DFT results

Within PBE, CaCuP (P63/mmc, No. 194) (remark: doubtful) is found to have a DOS near EF (about ±0.4 eV) of 0.116 states/eV per atom.
Within LDA, I substituting for S (next to 3 Mo) in TaMoS4 (P-6m2) (1 in 36) is found to have a DOS near EF (about ±0.4 eV) of 0.297 states/eV per atom.
Within PBE+D3(BJ), a free-standing 2D crystal of CdSn3O4 (remark: doubtful: a label or description may not fit the structure that was computed) is found to have a DOS near EF (about ±0.4 eV) of 0.003 states/eV per atom.
Within PBEsol, a neutral Li interstitial in Al4N3P (P3m1, No. 156) (32-atom simulation cell) is found to have a DOS near EF (about ±0.4 eV) of 0.119 states/eV per atom.
A Pb-for-Ti substitution (6-fold site) in epsilon-TiO (with 5.56% lead) was studied in PBEsol, where its DOS near EF (about ±0.4 eV) equals 0.215 states/eV per atom.
Within PBEsol, neutral antisite N on the C sublattice in Nb3CN2 (P-6m2, No. 187) (24-atom simulation cell) is found to have a DOS near EF (about ±0.4 eV) of 0.344 states/eV per atom.
Within LDA, neutral antisite Al on the Ni sublattice in B2 NiAl (Pm-3m, No. 221) (32-atom simulation cell) is found to have a DOS near EF (about ±0.4 eV) of 0.367 states/eV per atom.
TaVSi4 (F222, No. 22) was studied in PBEsol, where its DOS near EF (about ±0.4 eV) equals 0.401 states/eV per atom.
Within LDA, SnGe (P3m1, No. 156) is found to have a DOS near EF (about ±0.4 eV) of 0.108 states/eV per atom.
A Sb-for-Pb substitution in SrPbNb2O6 (Fm-3m, No. 225) (1/4 substitution) was studied in PBEsol (remark: doubtful: the cell's symmetry or starting geometry may have kept it from a lower structure), where its DOS near EF (about ±0.4 eV) equals 0.356 states/eV per atom.
Within LDA, SnGeSi (P3m1) is found to have a DOS near EF (about ±0.4 eV) of 0.049 states/eV per atom.
A Hf-for-Nb substitution (site 5 of 6) in TiNb3C2N2 (P3m1, No. 156) (with 16.7% hafnium) was studied in PBE, where its DOS near EF (about ±0.4 eV) equals 0.558 states/eV per atom.
Within PBEsol, ZrTiSi4 (P2/c, No. 13) is found to have a DOS near EF (about ±0.4 eV) of 0.360 states/eV per atom.
An Au-for-Ru substitution (next to 3 Cu, 3 Mo and 6 Ru) in MoRu3Cu2 (P-6m2, No. 187) (with 16.7% gold) was studied in r²SCAN, where its DOS near EF (about ±0.4 eV) equals 0.929 states/eV per atom.
Within RPBE, TiAu2 (I4/mmm) (under -0.8% of biaxial strain in the (001) plane) is found to have a DOS near EF (about ±0.4 eV) of 0.606 states/eV per atom, a spin polarization P close to the Fermi level of 29.71 % and a maximum local spin moment of 0.316 μB.
Se substituting for P in GaAlNP (Pmm2) (1 in 8) was studied in LDA, where its DOS near EF (about ±0.4 eV) equals 0.072 states/eV per atom.